Simulation summary

r2SCAN+rVV10 run on cubic Au4Bi3Sb in #221 finished: wavelength of the dip in reflectivity = 650 nm, reflectance at the local minimum of the reflection spectrum = 75 %
r2SCAN run on rhombohedral CrPt2Sn4 in #166 finished: wavelength of the dip in reflectivity = 630 nm, reflectance at the local minimum of the reflection spectrum = 53 %
r2SCAN run on cubic AuAl7 in #225 finished: wavelength of the dip in reflectivity = 560 nm, reflectance at the local minimum of the reflection spectrum = 80 %
r2SCAN run on tetragonal Mg5PdIn2Ga2 in #127 finished: wavelength of the dip in reflectivity = 420 nm, reflectance at the local minimum of the reflection spectrum = 71 %
r2SCAN run on monoclinic CoAuSe2 in #11 finished: wavelength of the dip in reflectivity = 410 nm, reflectance at the local minimum of the reflection spectrum = 35 %
r2SCAN run on monoclinic Ba3Zn4Ga2 in #12 finished: wavelength of the dip in reflectivity = 460 nm, reflectance at the local minimum of the reflection spectrum = 35 %
r2SCAN run on trigonal Mg2PdAl6 in #164 finished: wavelength of the dip in reflectivity = 530 nm, reflectance at the local minimum of the reflection spectrum = 68 %
r2SCAN run on cubic ScMgRuPt in #216 finished: wavelength of the dip in reflectivity = 400 nm, reflectance at the local minimum of the reflection spectrum = 39 %